Within PBEsol on HSE06 geometries, the Cl_C–Sc_Si complex in 4H-silicon carbide (4H polytype, charge -1, spin 1/2, on the hexagonal site of C and the quasi-cubic site of Si, about C1 symmetry, nucleus: Sc with 3 C at 2.06 to 2.14 Å and 1 Cl at 2.33 Å, part of the defect, 3.7 Å from the atom with the most spin) (remark: not checked against measurements) is found to have a CQ(⁴⁵Sc) of -29.3 MHz.